Simulation summary

DFT (PBE) predicts that cubic strontium stannate in Pm$\bar{3}$m (at 12 GPa) has a VRH shear modulus G of 105.6 GPa, an E$_{VRH}$ of 269.0 GPa, an elastic stiffness c11 of 379.8 GPa, an elastic stiffness c12 of 107.0 GPa and an elastic stiffness c44 of 88.93 GPa.